Calculated properties

DFT (r2SCAN) gives Ag5SeF2 (Cm) a D(E_F) of 0.20 per eV per atom.
DFT (r2SCAN) predicts that the Ni-Cu-Zn compound NiCu2Zn (P4/mmm) has a D(E_F) of 0.25 per eV per atom.
DFT (r2SCAN) predicts that the Ag-In-Ga compound Ag14InGa (Amm2) has a D(E_F) of 0.29 per eV per atom.
DFT (r2SCAN) gives the Sr-Pd-Ag compound SrPdAg4 (F-43m) a D(E_F) of 0.24 per eV per atom.
r2SCAN+rVV10 predicts that CaLaP (I4/mmm) has a D(E_F) of 0.71 per eV per atom.
DFT (r2SCAN) predicts that the magnesium technetium nitride Mg3TcN4 (Pmn2_1) has a D(E_F) of 0.30 per eV per atom.
DFT (r2SCAN) predicts that FeRhIr (P3m1) has a D(E_F) of 1.16 per eV per atom.
DFT (r2SCAN) gives Y2MnFeGe2C (Cm) a D(E_F) of 0.41 per eV per atom.
DFT (r2SCAN) predicts that the Zr-Be-Al compound Zr2Be2Al (P4/mbm) has a D(E_F) of 0.53 per eV per atom.
DFT (r2SCAN) gives the barium nickel iridium phosphide BaNiIrP2 (I-4m2) a D(E_F) of 0.67 per eV per atom.
DFT (r2SCAN) predicts that the protactinium vanadium cobalt hydride PaVCo2H6 (R-3m) has a D(E_F) of 0.21 per eV per atom.
DFT (r2SCAN) predicts that Zr6MoIn (R-3) has a D(E_F) of 0.96 per eV per atom.
DFT (r2SCAN) predicts that the yttrium rhodium zinc silicide Y3Rh9Zn3Si2 (P-62m) has a D(E_F) of 0.35 per eV per atom.
DFT (r2SCAN) predicts that the Rh-Ag-In compound Rh5AgIn4 (P4/mmm) has a D(E_F) of 0.32 per eV per atom.
DFT (r2SCAN) predicts that the barium iridium germanide BaIr2Ge2 (Fddd) has a D(E_F) of 0.41 per eV per atom.
r2SCAN+U+rVV10 gives Cs2CrBr2Cl4 (Fmmm) a D(E_F) of 0.65 per eV per atom.